* ZnInGaSnN4 (space group Pm): WC (remark: doubtful: it includes the strain energy of another functional's geometry) ΔH_mix relative to ZnGa2SnN4 (Pmm2) and ZnIn2SnN4 (Pmm2) 4.005 meV/atom